a learned potential, quasi-harmonic to first order, on a structure that the potential relaxed and DFT didn't predicts that TcY3 in Pnma, orthorhombic has a direction-averaged linear CTE at 300 K (MLIP) of 8.7 ppm/K, an average linear CTE (300–1000 K, MLIP) of 8.9 ppm/K, an average Grüneisen parameter at 300 K from a machine-learning potential of 1.08, a thermal pressure coefficient αK_T at 300 K (MLIP) of 1.63 MPa/K, a linear thermal expansion coefficient along the a axis at 300 K from a machine-learning potential of 13.8 ppm/K and a coefficient of thermal expansion in the b direction at 300 K calculated with a machine learning interatomic potential of 13.7 ppm/K.